With r2SCAN on HSE06 geometries, we obtain for the N_O–H_i complex in monoclinic hafnium oxide (space group P21/c) (charge -1, spin 1/2, on the O site with 3 Hf at a mean 2.08 Å, about C1 symmetry, nucleus: O with 4 Hf at 2.11 to 2.26 Å, 2.2 Å from the atom with the most spin) (remark: this charge is never the stable one) a quadrupole coupling eQVzz/h of ¹⁷O of -0.35 MHz and a net spin on the atom (in its Voronoi cell) of 0.073 electrons.

Calculations on the Sn_Si–H_i complex in alpha-quartz silica (charge 0, spin 1/2, about C1 symmetry, nucleus: O with 1 Si at 1.61 Å and 1 Sn at 1.95 Å, 1.95 Å from the atom with the most spin) with r2SCAN on HSE06 geometries yield a quadrupole coupling eQVzz/h of ¹⁷O of -4.30 MHz and a net spin on the atom (in its Voronoi cell) of 0.120 electrons.

Calculations on the point defect Zn_Al in sapphire (alumina) (charge +1, spin 1, about C3 symmetry, nucleus: O with 4 Al at 1.87 to 1.99 Å, 2.63 Å from the atom with the most spin, mean of 3 alike) with r2SCAN on HSE06 geometries yield a quadrupole coupling eQVzz/h of ¹⁷O of 1.34 MHz and a net spin on the atom (in its Voronoi cell) of 0.061 electrons.